Computed values

crystal & space group & method & remark & result \\
\hline
MgAl2CS2 & P-3m1 & r2SCAN+rVV10 & - & mass per unit volume 2.75 g cm⁻³; formation energy ΔE$_{cp}$ relative to the most competing phases 313 meV atom⁻¹; cohesion energy 4.60 eV atom⁻¹ \\
orthorhombic ErGaS$_{3}$ & Ama2, #40 & hybrid DFT (HSE06) & 4f levels left out & theoretical bandgap 2.9 eV \\